Simulation summary

Compound & System & Theory & Remark & Result \\
\hline
dissociation of adsorbed cyclo[CH(O)CHCHCHCHCH] into adsorbed C6H6 and O on the Mo(110) surface & - & harmonic transition-state theory on RPBE//rev-vdW-DF2 & - & log10 of the forward rate coefficient in s⁻¹ at 200 °C 10.7; log10 of the forward rate coefficient in s⁻¹ at 300 °C 11.1; log10 of the forward rate coefficient in s⁻¹ at 400 °C 11.4; log₁₀(k_−1/s⁻¹), reverse step, per site with θ = 1 for each reacting adsorbate, T = 300 °C -6.8 \\
*CCHOH → *CCHO + *H over Ir(111) & - & harmonic transition-state theory on optB88-vdW//rev-vdW-DF2 & the same calculation in rev-vdW-DF2 missed its lab check on barriers & log10 of the forward rate coefficient in s⁻¹ at 200 °C 8.8; log10 of the forward rate coefficient in s⁻¹ at 300 °C 9.6; log10 of the forward rate coefficient in s⁻¹ at 400 °C 10.1; log₁₀(k_−1/s⁻¹), reverse step, per site with θ = 1 for each reacting adsorbate, T = 300 °C 9.2 \\
decomposition CH3NCHC(CH2)OH* → CH3NCHC(CH2)O* + H* over Ni-terminated δ-Ni2Si(100), indexed with b < a < c & - & harmonic transition-state theory on r²SCAN+rVV10//rev-vdW-DF2 & the same calculation in rev-vdW-DF2 missed its lab check on barriers & log10 of the forward rate coefficient in s⁻¹ at 200 °C 3.9; log10 of the forward rate coefficient in s⁻¹ at 300 °C 5.4; log10 of the forward rate coefficient in s⁻¹ at 400 °C 6.4; log₁₀(k_−1/s⁻¹), reverse step, per site with θ = 1 for each reacting adsorbate, T = 300 °C 1.6; log10 γ at 300 °C, γ = reaction probability per gas-surface collision 0.0 \\
reaction Ru(chd)(CO)3* → Ru(chd)(CO)2* + CO* on Ru(0001) & chd: 1,3-cyclohexadiene & harmonic transition-state theory on rev-vdW-DF2 & this method missed its lab check on barriers & log10 of the forward rate coefficient in s⁻¹ at 200 °C 11.0; log10 of the forward rate coefficient in s⁻¹ at 300 °C 11.4; log10 of the forward rate coefficient in s⁻¹ at 400 °C 11.7; log₁₀(k_−1/s⁻¹), reverse step, per site with θ = 1 for each reacting adsorbate, T = 300 °C 5.3; log10 γ at 300 °C, γ = reaction probability per gas-surface collision 0.0 \\
elementary step MoO(OH)* → MoO* + OH* on the Mo/N termination of β-Mo2N(001) & - & harmonic transition-state theory on rev-vdW-DF2 & this method missed its lab check on barriers & log10 of the forward rate coefficient in s⁻¹ at 200 °C -2.5; log10 of the forward rate coefficient in s⁻¹ at 300 °C 0.2; log10 of the forward rate coefficient in s⁻¹ at 400 °C 2.1; log₁₀(k_−1/s⁻¹), reverse step, per site with θ = 1 for each reacting adsorbate, T = 300 °C 11.8 \\
the reaction AlH3(N(CH3)3)* → AlH2(N(CH3)3)* + H* on Al/Ni-terminated NiAl(110) precovered with 8.5 CO per nm² & 0.94 nm² cell & harmonic transition-state theory on rev-vdW-DF2 & this method missed its lab check on clean surfaces' barriers; the saddle has no imaginary mode on a rigid slab; the layer rearranges into a higher form than its reference, and a lower one may exist; may be too fast, as any rise to the separated fragments isn't counted & log10 of the forward rate coefficient in s⁻¹ at 200 °C 10.3; log10 of the forward rate coefficient in s⁻¹ at 300 °C 10.6; log10 of the forward rate coefficient in s⁻¹ at 400 °C 10.8; log10 of the reactive uptake coefficient at 300 °C, excluding site blocking by the layer -1.8 \\
reaction Ir(acac)(CO)2* + H* → Ir(CO)2* + Hacac* on Si-terminated IrSi(011) (axes b < a < c) & Hacac: acetylacetone (enol), acac: acetylacetonate & harmonic transition-state theory on RPBE//rev-vdW-DF2 & only an estimate, as no saddle converged & log10(kf/s⁻¹) at 200 °C, per site at unit coverages 4.0; log10(kf/s⁻¹) at 300 °C, per site at unit coverages 5.7; log10(kf/s⁻¹) at 400 °C, per site at unit coverages 7.0; log₁₀(k_−1/s⁻¹), reverse step, per site with θ = 1 for each reacting adsorbate, T = 300 °C -1.5 \\
reaction SiO* → O* + Si* on Ru/Si-terminated CsCl-type RuSi(110) & - & harmonic transition-state theory on optB88-vdW//rev-vdW-DF2 & the same calculation in rev-vdW-DF2 missed its lab check on barriers; a pose that displaces a surface atom is lower & log10 of the forward rate coefficient in s⁻¹ at 200 °C 3.5; log10 of the forward rate coefficient in s⁻¹ at 300 °C 4.9; log10 of the forward rate coefficient in s⁻¹ at 400 °C 6.0 \\
*WO2Br → *WO2 + *Br over W(110) & - & harmonic transition-state theory on r²SCAN+rVV10//rev-vdW-DF2 & the same calculation in rev-vdW-DF2 missed its lab check on barriers; an earlier saddle may be higher & log10 of the forward rate coefficient in s⁻¹ at 200 °C 8.9; log10 of the forward rate coefficient in s⁻¹ at 300 °C 9.5; log10 of the forward rate coefficient in s⁻¹ at 400 °C 9.9; log₁₀(k_−1/s⁻¹), reverse step, per site with θ = 1 for each reacting adsorbate, T = 300 °C 3.8 \\
surface reaction TiCl3_ad → TiCl2_ad + Cl_ad on Si-precovered, Si-terminated C54-TiSi2(111) (13.2 Si_ad nm⁻²) & supercell area of 1.36 nm² & harmonic transition-state theory on rev-vdW-DF2 & this method missed its lab check on clean surfaces' barriers; the search may have missed a lower arrangement of the layer & log10 of the forward rate coefficient in s⁻¹ at 200 °C 4.3; log10 of the forward rate coefficient in s⁻¹ at 300 °C 5.6; log10 of the forward rate coefficient in s⁻¹ at 400 °C 6.6 \\
reaction Rh(cod)(Cp)* → Rh(cyclo[CCHCHCHCH])(cod)* + H* on Rh(111) precovered with 5.1 O per nm² & 1.57 nm² cell, cod: 1,5-cyclooctadiene & harmonic transition-state theory on r²SCAN+rVV10//rev-vdW-DF2 & the same calculation in rev-vdW-DF2 missed its lab check on clean surfaces' barriers; the barrier may be too high, as the path starts above the reactants' lowest state; the slab's lower magnetic state isn't used; may be too fast, as any rise to the separated fragments isn't counted & log10 of the forward rate coefficient in s⁻¹ at 200 °C 7.6; log10 of the forward rate coefficient in s⁻¹ at 300 °C 8.6; log10 of the forward rate coefficient in s⁻¹ at 400 °C 9.2 \\
reaction Pt(MeCp)(CH3)* → Pt(CH3)* + (MeCp)* on Pt(111) & - & harmonic transition-state theory on RPBE//rev-vdW-DF2 & - & log10 of the forward rate coefficient in s⁻¹ at 200 °C 7.6; log10 of the forward rate coefficient in s⁻¹ at 300 °C 8.6; log10 of the forward rate coefficient in s⁻¹ at 400 °C 9.3; log₁₀(k_−1/s⁻¹), reverse step, per site with θ = 1 for each reacting adsorbate, T = 300 °C 6.3 \\
dissociation of adsorbed O2 into 2 adsorbed O atoms on Ni(111) & - & harmonic transition-state theory on r²SCAN+rVV10//rev-vdW-DF2 & the same calculation in rev-vdW-DF2 missed its lab check on barriers; it probably has a faster way to split & log10 of the forward rate coefficient in s⁻¹ at 200 °C 12.7; log10 of the forward rate coefficient in s⁻¹ at 300 °C 12.7; log10 of the forward rate coefficient in s⁻¹ at 400 °C 12.7; log₁₀(k_−1/s⁻¹), reverse step, per site with θ = 1 for each reacting adsorbate, T = 300 °C -16.8; log10 γ at 300 °C, γ = reaction probability per gas-surface collision 0.0 \\
decomposition of chemisorbed or physisorbed AlH2I to surface-bound AlHI and H on Al/Ir-terminated IrAl(110) & - & harmonic transition-state theory on rev-vdW-DF2 & this method missed its lab check on barriers; a bond is so stretched that an adsorbate may be little more than its pieces & log10 of the forward rate coefficient in s⁻¹ at 200 °C 12.6; log10 of the forward rate coefficient in s⁻¹ at 300 °C 12.8; log10 of the forward rate coefficient in s⁻¹ at 400 °C 12.9; log₁₀(k_−1/s⁻¹), reverse step, per site with θ = 1 for each reacting adsorbate, T = 300 °C 9.9 \\
the reaction AlI* → Al* + I* on Al-terminated θ-CuAl2(001) & - & harmonic transition-state theory on RPBE//rev-vdW-DF2 & - & log10 of the forward rate coefficient in s⁻¹ at 200 °C 11.2; log10 of the forward rate coefficient in s⁻¹ at 300 °C 11.4; log10 of the forward rate coefficient in s⁻¹ at 400 °C 11.5; log₁₀(k_−1/s⁻¹), reverse step, per site with θ = 1 for each reacting adsorbate, T = 300 °C 9.7; log10 γ at 300 °C, γ = reaction probability per gas-surface collision 0.0 \\
reaction C2H4* → 2 CH2* on Si-terminated hexagonal MoSi2(10-11) & - & harmonic transition-state theory on rev-vdW-DF2 & this method missed its lab check on barriers; a much lower path may exist & log10 of the forward rate coefficient in s⁻¹ at 200 °C -2.5; log10 of the forward rate coefficient in s⁻¹ at 300 °C 0.2; log10 of the forward rate coefficient in s⁻¹ at 400 °C 2.1; log₁₀(k_−1/s⁻¹), reverse step, per site with θ = 1 for each reacting adsorbate, T = 300 °C -1.5; log10 γ at 300 °C, γ = reaction probability per gas-surface collision -4.7 \\
decomposition of chemisorbed or physisorbed CHC to surface-bound C2 and H on Co/Si-terminated CoSi2(110) & - & harmonic transition-state theory on rev-vdW-DF2 & this method missed its lab check on barriers & log10 of the forward rate coefficient in s⁻¹ at 200 °C 0.8; log10 of the forward rate coefficient in s⁻¹ at 300 °C 3.0; log10 of the forward rate coefficient in s⁻¹ at 400 °C 4.6; log₁₀(k_−1/s⁻¹), reverse step, per site with θ = 1 for each reacting adsorbate, T = 300 °C 6.0 \\